- reaction BCl(NH3)(g) + e⁻ → BCl⁻(g) + NH3⁺(g) + e⁻: CCSD(T)//ωB97X-D3(BJ) (remark: not checked against measurements) thermochemical threshold energy at 0 K 10.42 eV